Computed values

At the r2SCAN+rVV10//rev-vdW-DF2 level, SiF3I(ads) → SiF2I(ads) + F(ads) on Si-terminated CoSi2(111) (remark: the same calculation in rev-vdW-DF2 missed its lab check; a lower path, on which other bonds change too, may exist) shows a transition-state energy relative to the adsorbed reactant of 1.09 eV and an E_TS relative to the gas-phase reactant of 0.73 eV. At the RPBE//rev-vdW-DF2 level, CHNH2(ads) → NH2(ads) + CH(ads) on Al3Ti(110) with Al termination shows a transition-state energy relative to the adsorbed reactant of 0.55 eV.